{"formula": "Cu", "sg": "Fm-3m", "case": "adsorbed atomic B on the (111) surface, unreconstructed, with the A step (close-packed, with a square microfacet), on the vicinal (557) surface with terraces 12.4 Å wide, one B per 7.6 Å of step, with B at the step, bonded to 2 Cu of the step's foot and 2 Cu of the step's edge", "xc": "PBEsol", "remark": "converged only to about 0.04 eV", "change in the work function from the clean surface's [eV]": 0.14}
{"formula": "Al", "sg": "Fm-3m", "case": "adsorbed atomic F on the (111) surface, unreconstructed, with the B step (close-packed, with a triangular microfacet), on the vicinal (332) surface with terraces 13.1 Å wide, one F per 8.5 Å of step, with F in the terrace's middle, bonded to 1 Al of the terrace", "xc": "PBEsol", "remark": "converged only to about 0.04 eV", "change in the work function from the clean surface's [eV]": 0.40}
{"formula": "cubic Co", "sg": "Fm3̄m, no. 225", "case": "In impurity on the (111) surface, In substituting for an edge Co atom of the close-packed B-type step (triangular microfacet) on unreconstructed vicinal (332), terrace width 11.3 Å, one In per 7.3 Å of step", "xc": "PBEsol", "remark": "converged only to about 0.04 eV", "change in the work function from the clean surface's [eV]": -0.04}
{"formula": "cubic W", "sg": "Im3̄m, no. 229", "case": "atomic H adsorbate on the (110)-oriented surface, surface: vicinal (5 4 1̄), unreconstructed, step direction: [11̄1], terrace width: 11.6 Å, coverage: 1 H per 8.2 Å of step, site: terrace center, W neighbors: 3 (terrace)", "xc": "PBEsol", "remark": "converged only to about 0.04 eV", "change in the work function from the clean surface's [eV]": -0.03}